First-principles data

* ZnAlCrO4 in P4122, (001) surface: DFT-r2SCAN ionization potential (IP) 4.91 eV